At the DFT (PBEsol) level, NbNiAl2 (100) (I-4m2, No. 119) (3.8 Å thick) shows a ⟨d_NN⟩ of 2.513 angstrom, a film thickness t from the outermost nuclear positions of 2.739 angstrom and a minimum distance between any two atoms of 2.461 angstrom.

According to DFT (r2SCAN), Sn3SSeTe (11-20) (P3m1, No. 156) (4.2 Å thick) has a ⟨d_NN⟩ of 2.729 angstrom, a film thickness t from the outermost nuclear positions of 2.251 angstrom and a minimum distance between any two atoms of 2.629 angstrom.

At the DFT (PBEsol) level, BAlAsSb (11-20) (R3m, No. 160) (7.7 Å thick) shows a ⟨d_NN⟩ of 2.192 angstrom, a film thickness t from the outermost nuclear positions of 6.597 angstrom and a minimum distance between any two atoms of 2.019 angstrom.

According to DFT (PBEsol), TiIrSi2 (110) (Pmc21, No. 26) (8.9 Å thick) has a ⟨d_NN⟩ of 2.396 angstrom, a film thickness t from the outermost nuclear positions of 7.404 angstrom and a minimum distance between any two atoms of 2.339 angstrom.

According to DFT (PBE), TiSiC2 (11-20) (P3m1, No. 156) (6.4 Å thick) has a ⟨d_NN⟩ of 1.884 angstrom, a film thickness t from the outermost nuclear positions of 5.013 angstrom and a minimum distance between any two atoms of 1.792 angstrom.

According to DFT (PBEsol), the (001) surface of Ta2NbC3 (I4/mmm) (13.3 Å film) has a ⟨d_NN⟩ of 2.169 angstrom, a film thickness t from the outermost nuclear positions of 11.27 angstrom and a minimum distance between any two atoms of 2.064 angstrom.

According to DFT (r2SCAN), Y2GaInN4 (11-20) (R-3m, No. 166) (6.7 Å thick) has a ⟨d_NN⟩ of 2.101 angstrom, a film thickness t from the outermost nuclear positions of 5.290 angstrom and a minimum distance between any two atoms of 1.837 angstrom.

According to DFT (PBE), ordered GeS0.5Te0.5 (010) (Cm, No. 8) (12.1 Å thick) has a ⟨d_NN⟩ of 2.518 angstrom, a film thickness t from the outermost nuclear positions of 10.47 angstrom and a minimum distance between any two atoms of 2.355 angstrom.

At the DFT (PBE) level, rock-salt NbC (001) (Fm-3m, No. 225) (11.2 Å thick) shows a ⟨d_NN⟩ of 2.182 angstrom, a film thickness t from the outermost nuclear positions of 9.066 angstrom and a minimum distance between any two atoms of 2.099 angstrom.

According to DFT (PBEsol), FeCoSi4 (11-20) (R-3m, No. 166) (7.6 Å thick) (remark: doubtful) has a ⟨d_NN⟩ of 2.291 angstrom, a film thickness t from the outermost nuclear positions of 5.889 angstrom and a minimum distance between any two atoms of 2.265 angstrom.

At the DFT (PBE) level, the (11-20) surface of FePd (R-3m) (8.2 Å film) shows a ⟨d_NN⟩ of 2.560 angstrom, a film thickness t from the outermost nuclear positions of 6.827 angstrom and a minimum distance between any two atoms of 2.434 angstrom.

According to DFT (PBE), a (10-10) slab of InSc2N3 (~11 Å thick ({211} of the parent cubic lattice), outermost N replaced by Sb) has a ⟨d_NN⟩ of 2.242 angstrom, a geometric thickness (center to center of the outermost atoms) of 13.46 angstrom and a nearest-neighbor distance between a substituted site and the rest of the film of 2.910 angstrom.

According to DFT (PBEsol), Cu (110) (7.5 Å thick) has a ⟨d_NN⟩ of 2.458 angstrom, a film thickness t from the outermost nuclear positions of 6.139 angstrom and a minimum distance between any two atoms of 2.456 angstrom.

According to DFT (PBEsol), Mn (001) (Fm-3m, No. 225) (13.8 Å thick) (remark: doubtful) has a ⟨d_NN⟩ of 2.409 angstrom, a film thickness t from the outermost nuclear positions of 11.93 angstrom and a minimum distance between any two atoms of 2.376 angstrom.

According to DFT (PBE), YAuGe (11-20) (P63mc, No. 186) (4.5 Å thick) has a ⟨d_NN⟩ of 2.781 angstrom, a film thickness t from the outermost nuclear positions of 2.537 angstrom and a minimum distance between any two atoms of 2.702 angstrom.

At the DFT (PBEsol) level, ordered Sn0.5Ge0.5 (10-10) (P63/mmc, No. 194) (13.3 Å thick) shows a ⟨d_NN⟩ of 2.801 angstrom, a film thickness t from the outermost nuclear positions of 10.81 angstrom and a minimum distance between any two atoms of 2.667 angstrom.

According to DFT (PBEsol), the (100) surface of HfSiS (P4/nmm) (7.0 Å film) has a ⟨d_NN⟩ of 2.502 angstrom, a film thickness t from the outermost nuclear positions of 5.749 angstrom and a minimum distance between any two atoms of 2.443 angstrom.

At the DFT (LDA) level, GaPO4 (110) (C2221, No. 20) (9.7 Å thick) shows a ⟨d_NN⟩ of 1.586 angstrom, a film thickness t from the outermost nuclear positions of 7.129 angstrom and a minimum distance between any two atoms of 1.517 angstrom.

At the DFT (r2SCAN) level, eta-AuSn4 (001) (Ccce, No. 68) (6.5 Å thick) shows a ⟨d_NN⟩ of 2.703 angstrom, a film thickness t from the outermost nuclear positions of 4.753 angstrom and a minimum distance between any two atoms of 2.700 angstrom.

At the DFT (PBE) level, ordered Hg0.5Zn0.5Se (11-20) (P3m1, No. 156) (4.2 Å thick) shows a ⟨d_NN⟩ of 2.455 angstrom, a film thickness t from the outermost nuclear positions of 2.728 angstrom and a minimum distance between any two atoms of 2.404 angstrom.

At the DFT (PBEsol) level, ordered W0.5Mo0.5Si2 (100) (C2/m, No. 12) (3.9 Å thick) shows a ⟨d_NN⟩ of 2.491 angstrom, a film thickness t from the outermost nuclear positions of 2.452 angstrom and a minimum distance between any two atoms of 2.451 angstrom.

At the DFT (PBEsol) level, CdHgSeTe (11-20) (R3m, No. 160) (6.7 Å thick) shows a ⟨d_NN⟩ of 2.650 angstrom, a film thickness t from the outermost nuclear positions of 5.000 angstrom and a minimum distance between any two atoms of 2.584 angstrom.

At the DFT (PBE) level, the (100) surface of FeB-type TiSi (Pnma) (6.5 Å film) shows a ⟨d_NN⟩ of 2.451 angstrom, a film thickness t from the outermost nuclear positions of 4.857 angstrom and a minimum distance between any two atoms of 2.385 angstrom.

According to DFT (PBE), ScAlO3 (11-20) (R-3, No. 148) (7.6 Å thick) has a ⟨d_NN⟩ of 1.897 angstrom, a film thickness t from the outermost nuclear positions of 6.862 angstrom and a minimum distance between any two atoms of 1.788 angstrom.